In2VNb5 (space group #139) was studied in WC, where its density of states within about 0.2 eV of the Fermi level equals 0.611 states/eV per atom. PtTiSSe3 (space group #156) was studied in DFT-LDA, where its density of states within about 0.2 eV of the Fermi level equals 0.251 states/eV per atom. Within r2SCAN+rVV10, AlScSi (space group #139) is found to have a density of states within about 0.2 eV of the Fermi level of 0.395 states/eV per atom. AgAu2Si (space group #166) was studied in GGA-PBEsol, where its density of states within about 0.2 eV of the Fermi level equals 0.320 states/eV per atom, its mean Fermi velocity equals 9.138 10⁵ m/s, its shear modulus (Hill average) equals 22.77 GPa, its Young's modulus (Hill average) equals 64.53 GPa, its elastic constant C11 equals 139.5 GPa and its elastic constant C12 equals 108.1 GPa. LiCaAs (space group #139) was studied in DFT-LDA, where its density of states within about 0.2 eV of the Fermi level equals 0.183 states/eV per atom. Al2Pt6B (space group #225) was studied in HSEsol+SOC, where its density of states within about 0.2 eV of the Fermi level equals 0.318 states/eV per atom. ScLaS2 (space group #123) (on the lattice of LaYS2) was studied in SOGGA11, where its density of states within about 0.2 eV of the Fermi level equals 0.646 states/eV per atom and its mean Fermi velocity equals 5.693 10⁵ m/s. GaPt5P (space group #123) (-4.5% uniaxial strain along [110]) was studied in rMS-RPBEl, where its density of states within about 0.2 eV of the Fermi level equals 0.208 states/eV per atom, its energy relative to the unstrained cell equals 37.75 meV/atom and its uniaxial stress, positive in tension equals -18.98 GPa. CuInSb (space group P4/nmm) (on the lattice of AuInSb) was studied in AM05, where its density of states within about 0.2 eV of the Fermi level equals 0.488 states/eV per atom. Within HSE, ZnPdPtZr (space group #119) is found to have a density of states within about 0.2 eV of the Fermi level of 0.195 states/eV per atom and a mean Fermi velocity of 3.256 10⁵ m/s. Within LDA (VWN), Al4YZn (space group #71) is found to have a density of states within about 0.2 eV of the Fermi level of 0.349 states/eV per atom. InZnSr4 (space group #123) (+2.4% uniaxial strain along [001], other dimensions held) was studied in r2SCAN+SOC, where its density of states within about 0.2 eV of the Fermi level equals 0.797 states/eV per atom, its energy relative to the unstrained cell equals 2.465 meV/atom and its uniaxial stress, positive in tension equals 0.710 GPa.